Computed values

rev-vdW-DF2//r²SCAN+rVV10 predicts that the etch step *RuO + *Cl → RuOCl(g) (the Ru is an adatom, and takes Cl from the terrace) on Ru(10-10) + 1.1 Cl nm⁻² (terrace) (0.92 nm² surface cell) (remark: not checked against measurements; its electronic state is in doubt; r2SCAN+rVV10's magnetism here may be an artefact; the saddle may be that of another motion) has an E$_a$ of 0.45 eV and a reverse activation energy from the adsorbed products of 0.45 eV.
DD-PBE0 on HSE06 geometries predicts that Hf on the Y site (HfY) in bixbyite Y$_2$O$_3$ (charge 0, spin 1/2, on the Y site with 6 O at a mean 2.28 Å, about C1 symmetry, nucleus: Y with 6 O at 2.27 to 2.36 Å, 3.82 Å from the atom with the most spin) (remark: hardly checked against measurements for such a metal; the orbital term is left out, and may be large; the isotropic part lacks core polarization) has a ⁸⁹Y isotropic hyperfine coupling constant of -28.8 MHz and a ⁸⁹Y uniaxial hyperfine constant (A∥ − a$_{iso}$)/2 of -1.40 MHz.
r²SCAN+rVV10 predicts that a gain peak (mostly the umbrella of CH3 bonded to C) in the infrared difference spectrum (after less before, reacting groups only, field normal to the surface, 20 cm-1 line width) of the step N-H* + Hf(NEtMe)4 → N-Hf(NEtMe)3* + HNEtMe on NH$_2$/H-terminated Si(100)-(2×1) (one of each per dimer, all NH$_2$ on the same side of the dimer row) (cell area 1.2 nm²) (remark: the product may have lower forms) has a harmonic vibrational frequency of 1375 cm⁻¹.
r²SCAN+rVV10 gives the band of the C-H stretch of CH3 bonded to N (mixed with the antisymmetric C-H stretch of CH3 bonded to N; the 2nd highest in wavenumber of 3 such; 5 modes per cell) at the reacting site after the step O-H* + Hf(NMe2)4 → O-Hf(NMe2)3* + HNMe2 on hydroxylated MgO(111) with 13.1 bridging OH groups per nm² (cell area 0.9 nm²) (remark: the product may have lower forms) an average bond length for the stretching mode of 1.104 Å, a Cartesian harmonic force constant k coupling the two atoms along their bond of 26.7 eV/Å² and a relative contribution of the named vibration to the band of 80 %.
r2SCAN gives an Al atom (bonded to 2 O at 1.88 Å and 4 Mo at 2.66 to 3.09 Å; 2.2 Å into the amorphous Al2O3 from the electrode's outer plane) in a stack of Mo(110)/amorphous Al$_2$O$_3$/Mo(110) stack (remark: one small model of the interface; the stack has a lower, rebuilt form) a ground-state net Bader charge on the aluminum atom of 1.55 e and a screening charge (electrons gained) on the core-hole atom in bands within roughly 1 eV of E$_F$ of 0.08.
harmonic transition-state theory on r²SCAN+rVV10//rev-vdW-DF2 predicts that the splitting of CH$_2$CH(CH$_2$)NC(CH$_2$)NC(CH$_2$)CH$_2$* into CH$_2$C(CH$_2$)NC(CH$_2$)N* and CH$_2$CHCH$_2$* on the (010) face of NiSi terminated by nickel and silicon (b the shortest axis, c the longest) (remark: the same calculation in rev-vdW-DF2 missed its lab check on barriers) has a log10(k$_1$/s⁻¹), forward step, T = 200 °C of 3.4, a log10(k$_1$/s⁻¹), forward step, T = 300 °C of 5.2 and a log10(k$_1$/s⁻¹), forward step, T = 400 °C of 6.5.
r2SCAN gives the recoil ejection of O from the surface of fluorinated α-Al$_2$O$_3$(0001) (15.3 bridging F nm⁻²) (θ = 50° from the outward normal, φ random over open azimuths, O with 4 O-Al surface bonds sitting 2.07 Å beneath the highest atom, 1.37 nm² cell, T = 0 K) (remark: not checked against measurements) a rigid dissociation energy for loss of neutral O (no atoms relaxed) of 10.41 eV.
r²SCAN+rVV10//rev-vdW-DF2 gives MoBr adsorbed on Si-terminated Mo3Si(110) precovered with 14.8 Si per nm² (1.35 nm² cell) (remark: the same calculation in rev-vdW-DF2 missed its lab check on clean surfaces; the surface itself rearranges; the layer has a lower arrangement that the search missed) a formation energy relative to Mo(s), HBr(g) and H$_2$(g) of -1.62 eV and a ΔΔE_ads vs. clean surface (positive = weaker binding) of -0.67 eV.
r²SCAN+rVV10 gives polar orthorhombic (Pca21) HfO2 with Sc on 6.25% of the cation sites and compensating vacancies on 1.56% of the O sites (clamped to the polar phase's (111) plane at -3% biaxial strain, in its own lowest orientation, one quasi-random Hf30Sc2O63 cell) a crystal volume per cation-sublattice site of 32.01 Å^3 and a σ$_{in}$-plane, mean (+ tensile, − compressive) of -13.4 GPa.
r2SCAN predicts that F_i at the tetragonal MoSi$_2$(110)/N-terminated WC-type TaN(0001) coincidence-lattice interface (ground-state interstitial site, one solute per 0.71 nm² of interface, 4:9 surface-cell match, rotation angle 0.1°, TaN under 2.8% and 2.5% in-plane strain) (remark: not checked against measurements; an idealized interface, with no sites tried inside the TaN) has a segregation energy, E$_{seg}$, with the solute at an interstitial site in bulk MoSi$_2$ as reference (negative for attraction) of -4.93 eV.
harmonic transition-state theory on r²SCAN+rVV10//rev-vdW-DF2 predicts that the reaction Al(CH3CH(CH2)CH3)3* → Al(CH3CH(CH2)CH3)2* + CH3CH(CH2)CH3* on Al-terminated θ-CuAl2(001) precovered with 7.1 Cl per nm² (surface cell area 1.83 nm²) (remark: the same calculation in rev-vdW-DF2 missed its lab check on clean surfaces' barriers; the surface itself rearranges; the layer rearranges into a higher form than its reference, and a lower one may exist; any barrier to entering the layer is left out; may be too fast, as any rise to the separated fragments isn't counted) has a log10 of the reactive sticking probability at 300 °C, assuming no blocking by the layer of -10.4.
r²SCAN+rVV10 predicts that the band of the O-H stretch of weakly hydrogen-bonded OH bonded to Si (the higher in wavenumber of 2 such; 2 modes per cell) at the reacting site before the step O-H* + HfCp(NMe2)3 → O-Hf(C5H5)(NMe2)2* + HNMe2 on hydroxylated (101) face of α-cristobalite SiO$_2$ with 4.9 OH nm⁻² present as single silanols (cell area 1.6 nm²) has an average bond length for the stretching mode of 0.964 Å, a Cartesian harmonic force constant k coupling the two atoms along their bond of 48.9 eV/Å² and a d(H···O) of 2.55 Å.
r²SCAN ΔSCF gives an In atom (with a share of the trapped electrons; neighbours O at 2.22, 2.27, 2.34 and 2.39 Å; H at 2.12 Å; nearest metal In at 2.84 Å; 1.73 Å from the defect) at an O vacancy holding one H (charge -1; as H on metal; the missing O was bonded to 2 In and 2 Zn; nearest metals In at 1.7 Å, Zn at 1.9 Å, In at 2.1 Å, Zn at 2.4 Å and Ga at 3.4 Å) in amorphous InGaZnO$_4$ quenched at 3 K/ps (remark: not checked against measurements; a learned potential made the glass; it may ionize in a larger cell; metals trap two of the electrons, and in HSE06 such forms are almost never as stable as charge +1; without the cell's charged background, about 0.2 eV higher per unit of positive charge) a ΔBE(In 3d) relative to the In mean in the defect-free film of 0.12 eV.
HISS predicts that N on O's site in rutile GeO2 in P42/mnm (net spin 0 μB at charge +5 and 1 μB at charge +4, in a metastable form at charge +5) (remark: it has rearranged away from the named sites; the same atoms are lower as another defect; an unsure charge correction; such values missed their lab check) has a lattice relaxation energy in charge state +5, starting from the relaxed structure of charge state +4 of 1.77 eV, a S$_{HR}$ in charge state +5, from the geometry of charge state +4 of 39, an energy of the effective phonon mode at charge +5, 1D configuration coordinate for the +5/+4 transition of 41 meV, a lattice relaxation energy in charge state +4, starting from the relaxed structure of charge state +5 of 1.80 eV, a S$_{HR}$ in charge state +4, from the geometry of charge state +5 of 38 and an energy of the effective phonon mode at charge +4, 1D configuration coordinate for the +5/+4 transition of 43 meV.
binary-encounter-Bethe (BEB) theory on G0W0 levels//ωB97X-D3(BJ) gives gaseous SeCl(SH) (name: chloro(sulfanyl)selenium) (remark: this method missed its lab check) a total electron ionization (EI) cross-section maximum of 12.1 Å².
r²SCAN molecular dynamics predicts that the recoil ejection of HfCl from the surface of bare a-HfO$_2$ modified by 2:1 Cl-for-O replacement (2.5/nm²) (Hf at z$_{top}$ − 3.63 Å (z$_{top}$ = highest atom), HfCl kicked as one unit along the outward normal with its shared ligands, bonded to the surface via 3 Hf-O, 3 Hf-Cl and 1 Cl-Hf, A = 1.19 nm², T = 0 K, 19.79 eV recoil, single trajectory) (remark: may be off, as the trajectory didn't conserve energy well; a learned potential made the glass) has a potential energy gain after 410.27 fs of 11.65 eV, a potential energy gain after 452.27 fs of 12.73 eV and a potential energy gain after 506.12 fs of 12.50 eV.
HSE06 at r²SCAN's lattice gives a pair made of interstitial C and a F interstitial (C$_{\mathrm{i}}$–F$_{\mathrm{i}}$) in 4H-SiC (4H polytype, charge -2, Cs symmetry, local vibrational mode: the only one found about its light atoms, mainly a stretch of C-C) (remark: further local modes may be missing) a harmonic frequency of 1327 cm⁻¹.
rev-vdW-DF2 on r²SCAN+rVV10 geometries predicts that one N$_2$ molecule on free-standing graphene containing a divacancy with 4 N atoms substituted at its rim (remark: r2SCAN+rVV10 missed its lab check on the few such cases measured) has an adsorption energy E$_{ads}$ in the physisorbed state (negative when bound) of -0.160 eV.
HSE06//r²SCAN+rVV10 predicts that the removal of one surface atom as GeCl4(g) on partially Cl-substituted Ge(110):H (one H per top Ge atom, 6.6 H nm⁻² exchanged for Cl) (1.36 nm² surface cell) (remark: not checked against measurements; an upper bound) has an energy of removal at the most favourable site found, using surface ligands where any are needed of 2.45 eV.
r²SCAN+rVV10 gives one H2O molecule in amorphous Y2Si2O7 (at one cell's lowest site, centred 2.35 Å from the nearest atom of the undisturbed glass, closest contact H to O 1.63 Å, at rest) (remark: a learned potential made the glass; for the intact gas, which may also react with the glass) a molecular Bader charge of -0.06 e, a greatest distance between bonded atoms of the molecule of 1.013 Å, a maximum atomic displacement of the glass of 0.27 Å and a strain energy stored in the glass of 0.93 eV.
r2SCAN gives a Zn atom (with a share of the trapped electrons; neighbours O at 1.85 and 2.10 Å; nearest metal Zn at 2.42 Å; 3.02 Å from the defect) at interstitial H (charge -1; as a hydroxyl; nearest metals Zn at 2.4 Å, Zn at 2.4 Å, In at 2.6 Å, Zn at 2.7 Å and In at 2.9 Å) in amorphous oxide of In and Zn in the atomic ratio 1:5 (remark: such values missed their lab check; a learned potential made the glass; it may ionize in a larger cell; metals trap two of the electrons, and in HSE06 such forms are almost never as stable as charge +1; the sign means little, as η is near 1) a ⁶⁷Zn quadrupole coupling constant (C_Q) of -41.7 MHz and a η$_Q$ of 0.98.
r2SCAN gives an O atom (bonded to 2 In and 1 Zn; 3.36 Å from the defect) at interstitial H (charge +1; as a hydroxyl; nearest metals In at 2.6 Å, In at 2.7 Å, Ga at 2.7 Å, In at 2.8 Å and In at 3.0 Å) in a-InGaZnO (In:Ga:Zn = 2:1:2) (remark: such values missed their lab check; a learned potential made the glass) an electric quadrupole coupling constant C_Q of the O-17 nucleus of 5.01 MHz and a η$_Q$ of 0.11.
HSE06//r²SCAN+rVV10 predicts that reconstructed amorphous Si$_3$N$_4$ containing F and NH, after uptake of 6.9 HF per nm² (1.16 nm² surface cell) (remark: a rebuilt layer, which a real surface needn't reach; one patch of a glass that a learned potential made) has a surface-modification-induced change in vacuum level relative to the electrostatic potential at the slab center of -0.15 eV.
DD-RSH-CAM predicts that Ni on the Sc site (NiSc) in bixbyite Sc$_2$O$_3$ (lattice site of multiplicity 8 and Wyckoff letter a, bonded to 6 O, bond lengths averaging 2.12 Å) (remark: this method missed its lab check on levels) has a ZPL (e⁻ capture at q = 0) of 5.25 eV, a lattice relaxation energy for electron capture by the 0 charge state of 1.15 eV, an avg. phonon energy (e⁻ capture at q = 0) of 73 meV, a lower bound on the HR factor for electron capture at charge 0 of 15.8, a classical activation energy for non-radiative electron capture by a centre of charge 0 of 3.65 eV and a peak photon energy emitted if electron capture by the 0 charge state is radiative of 4.10 eV.